First-principles data

Calculations on an extra Co atom in amorphous Al2O3 (charge +2, Fermi level at mid-gap, mean over cells' lowest sites) with DD-PBE0 on r2SCAN geometries (remark: not checked against measurements; a learned potential made the glass) yield a solution energy (atomic Co reference) of -4.00 eV.